crystal; space group; case; theory; remark; result
monoclinic dicopper tin trisulfide; -; (010) slab, 11.3 Å thick film; DFT-PBE; doubtful: it includes the strain energy of another functional's geometry; surface energy σ 0.40 J/m²
ordered Ta0.25Nb0.75; Fm-3m; (110) slab, 6.9 Å thick film; DFT-PBEsol; -; E_vac − E_F 4.76 eV
CuP2 (copper diphosphide); P2_1/c; (110) slab, 3.5 Å thick film; r2SCAN+D3(BJ); -; electron affinity (EA) 4.55 eV
Cu2ZnSnSe2S2; P1; -; BLYP; doubtful: it includes the strain energy of another functional's geometry; mixing energy relative to Cu2ZnSnS4 and Cu2ZnSnSe4 in the I-4 structure 4.322 meV per atom